{"formula": "tetragonal ordered Mg0.2Hg0.8Se", "sg": "No. 119", "case": "mercury vacancy (V_Hg), Wyckoff 4e, fractional coordinates (0, 0, 0.2), defect formation energy minimized over allowed chemical potentials", "xc": "r²SCAN+rVV10 with HSE06 band edges", "remark": "further charges may be stable", "energy of formation for net charge +4 with the electron chemical potential at the VBM [eV]": 0.35, "energy of formation for net charge +2 with the electron chemical potential at the VBM [eV]": 0.73, "energy of formation for net charge 0 with the electron chemical potential at the VBM [eV]": 1.37, "energy of formation for net charge -2 with the electron chemical potential at the VBM [eV]": 1.86}
{"formula": "CaAl2Si2-type BaCd2As2", "sg": "P-3m1", "case": "interstitial As", "xc": "HSE06", "remark": "further charges may be stable", "(3+/2+) level relative to the valence band maximum [eV]": 0.11, "(3+/2+) level's depth below the conduction band minimum [eV]": 0.87, "(2+/+) level relative to the valence band maximum [eV]": 0.11, "(2+/+) level's depth below the conduction band minimum [eV]": 0.87, "(+/−) level relative to the valence band maximum [eV]": 0.62, "(+/−) level's depth below the conduction band minimum [eV]": 0.36}
{"formula": "CdGeN2", "sg": "Pna21", "case": "Cd on Ge's site", "xc": "r²SCAN with HSE06 band edges", "remark": "further charges may be stable", "unpaired-spin count for q = 0": 2, "unpaired-spin count for q = -1": 1, "unpaired-spin count for q = -2": 0.00}
{"formula": "orthorhombic Li3TaO4", "sg": "No. 31", "case": "(230) face, terminated by LiO (out of Li3TaO4) over Li2TaO3 (out of Li3TaO4) and Li3TaO4, from the bulk band edges", "xc": "HSE06", "electron affinity (EA) [eV]": 0.55}
{"formula": "orthorhombic Y2ZnS4", "sg": "No. 62", "case": "fluorine replacing sulfur (F_S), Wyckoff 4c, x = 0.07, y = 0.25, z = 0.74, in the chemical potential limit that most favors the defect", "xc": "r²SCAN with HSE06 band edges", "formation energy with the Fermi level at midgap [eV]": 0.70}
{"formula": "monoclinic HgAsP", "sg": "No. 8", "xc": "r²SCAN+rVV10", "calculated electronic band gap of a single layer [eV]": 0.58, "calculated minimum direct band gap of the monolayer [eV]": 1.79, "calculated monolayer band gap with spin-orbit coupling [eV]": 0.57}
{"formula": "orthorhombic CsDyZnSe3", "sg": "No. 63", "case": "(010) face, terminated by Cs over 2 Se", "xc": "r²SCAN+rVV10", "Cs surface-atom displacement along the outward normal, referenced to the slab center [Å]": -0.41}
{"formula": "Ba0.631Sr0.369O", "sg": "No. 225", "case": "random mixed crystal", "xc": "r²SCAN", "mixing enthalpy ΔH_mix [meV/atom]": 23.0, "regular-solution interaction parameter [eV per shared site]": 0.197, "density [g/cm³]": 5.67, "V/V_Vegard − 1 [%]": 0.4}